HISS gives the (100) BiInAg surface in Immm (8.3 Å film) (remark: doubtful) an E_vac − E_F of 4.2 eV.
PBEsol+DMFT predicts that the (110) CoSrTeO5 surface in C2/c (10.4 Å film) has a largest screened d-shell local moment in the paramagnetic phase of 2.880 μB and a largest unscreened (instantaneous) d-shell local moment of 2.907 μB.
HSE predicts that a (110) slab of InZnHf2 (about 8 Å thick, with Ga for the outermost In) has a calculated band-gap energy of 0.0 eV.
r²SCAN predicts that a neutral Te vacancy (site 1 of 2) in Y8Bi3SbTe4 in R-3m (32-atom cell) has an average outward breathing displacement of the defect's nearest neighbours of -0.048 Å and a greatest distance moved by any host atom of 0.063 Å.
r2SCAN+D3(BJ) gives the (010) Sn2Ir2Ba surface in Fddd (8.6 Å film) a surface energy σ of 1.3 J m-2.
HSE predicts that RbNaZnS2 in C2/c has a unit cell dimension a of 8.182 Å, a b lattice parameter of 11.72 Å and a c lattice constant of 6.471 Å.
GGA-PBEsol predicts that the (110) Fe5VTi4 surface in P4/mmm (8.2 Å film) has a magnetization M of 0.0 μ_B/atom.
r2SCAN+rVV10 gives PdSiSe3 in C2/m a density ρ of 5.153 g/cm³, an average nearest-neighbor distance of 2.322 Å, a unit cell dimension a of 14.62 Å, a b lattice parameter of 3.582 Å, a c lattice constant of 9.490 Å and a lattice parameter β (conventional cell) of 105.6 deg.
HSEsol gives BiAgMg in F-43m a calculated band-gap energy of 0.0 eV.
DFT-LDA predicts that Ta replacing Hf in Ga6PtHf in R-3m (25% Ta) has an electronic DOS in a window of about ±0.4 eV centered on the Fermi energy of 0.321 states/eV per atom.
r²SCAN predicts that the (10-10) Ga2Cu3Pd4 surface in P-3m1 (10.9 Å film) has an electronic DOS in a window of about ±0.2 eV centered on the Fermi energy of 0.306 states/eV per atom.
r²SCAN predicts that Lu8CNO6 in Fm-3m has an electronic DOS in a window of about ±0.4 eV centered on the Fermi energy of 0.255 states/eV per atom and a ΔE_mix vs. Pm-3m Lu4NO3 and Pm-3m Lu4CO3 of -4.286 meV per atom.
HSEsol predicts that the (11-20) surface of BaMnP2S8 in P-3 (8.7 Å film) (remark: doubtful) has a magnetization M of 0.2 μ_B/atom.
SevenNet-0 (machine-learned potential) predicts that Pb replacing Zr (site 3 of 3) in NbZrCN in P3m1 (1 in 12) has a substitution energy E_sub of 5.7 eV.
TM predicts that the (010) surface of Ca2N2S in C2/c (7.7 Å film) has an electronic DOS in a window of about ±0.2 eV centered on the Fermi energy of 0.492 states/eV per atom.
r²SCAN gives a (0001) slab of CuPt2 (about 13 Å thick) an E_vac − E_F of 5.7 eV.
rMS-RPBEl gives AlAg in Fd-3m an electronic DOS in a window of about ±0.4 eV centered on the Fermi energy of 0.345 states/eV per atom.
r²SCAN gives Y replacing Ca in Rh7ScCa2P3 in I-4m2 (1 in 4) a unit cell dimension a of 4.001 Å, a c lattice constant of 26.17 Å, a mean distance between the dopant and its 15 nearest neighbours of 3.064 Å and a volume change per atom of -0.136 %.
PBEsol+DMFT predicts that a neutral V-on-Zr antisite (4-fold site) in Zr2VS4Te2 in Cm (27-atom cell) has a largest screened d-shell local moment in the paramagnetic phase of 1.508 μB and a largest unscreened (instantaneous) d-shell local moment of 2.173 μB.
HSEsol gives the (10-10) ordered W0.5Mo0.5Ru3 surface in P-3m1 (9.4 Å film) (remark: doubtful: it includes the strain energy of another functional's geometry) a surface energy σ of 3.4 J m-2.
HISS gives the (10-10) CoMnGe surface in P6_3/mmc (7.0 Å film) (remark: doubtful: the cells may be in different spin or electronic states, so their differences needn't come from the stated change) an electronic DOS in a window of about ±0.2 eV centered on the Fermi energy of 0.233 states/eV per atom, a spin polarization P close to the Fermi level of -0.18 % and a largest local spin magnetic moment μ_spin of 4.024 μB.
r²SCAN predicts that a neutral C vacancy (site 3 of 5) in Si8C7Ge in Pmm2 (32-atom cell, from the pure elements) (remark: doubtful) has a defect formation enthalpy ΔH_f of 2.4 eV.
PET-OMat-S+D3(BJ) (machine-learned potential) predicts that Ag4Hg2Ge2Te3SSe4 in P1 has a formation energy of -0.1 eV atom⁻¹.
r²SCAN gives a (10-10) slab of RhSr6Sb2 (about 8 Å thick (on the ordered crystal's own axes), with Ca for the outermost Sr) an electronic DOS in a window of about ±0.2 eV centered on the Fermi energy of 0.558 states/eV per atom.
r²SCAN predicts that the (110) NiCoFe3 surface in P4mm (6.9 Å film) has an E_vac − E_F of 4.6 eV.
r²SCAN gives Ga6AlAsSb6 in Imm2 a unit cell dimension a of 4.297 Å, a b lattice parameter of 30.03 Å and a c lattice constant of 6.064 Å.
HSE gives Sn replacing In (site 1 of 4) in AlGaIn4Sb6 in C2 (25% Sn) an electronic DOS in a window of about ±0.4 eV centered on the Fermi energy of 0.354 states/eV per atom.
r2SCAN+D3(BJ) predicts that a neutral missing Zr atom (site 4 of 4) in NbZr4CN4 in R3m (30-atom cell, from the pure elements) has a defect formation enthalpy ΔH_f of 5.3 eV.
optB88-vdW predicts that a (101) slab of W2Ca3N6 (about 8 Å thick (on the ordered crystal's own axes), with As for the outermost N) has an ionization energy of 5.1 eV.
HSE gives PbMgSSe in P-6m2 an atomic volume of 23 A^3/atom.
DFT-LDA gives the (11-20) ordered AlP0.25As0.75 surface in P3m1 (6.0 Å film) an ionization energy of 5.6 eV.
HSE gives Al replacing Mg in In7Mg in Fm-3m (1 in 4) a substitution energy E_sub of 0.8 eV.